r2SCAN+rVV10 gives amorphous 75HfO2–15Y2O3–5.6Al2O3–4.4Ta2O5 (mol%) (remark: a learned potential made the glass) a density of 8.043 g cm⁻³, a modulus of elasticity of 127 GPa, a ⟨CN_cation⟩ of 6.30, an average bond length of 2.132 Å and a formation energy of -3.68 eV per atom.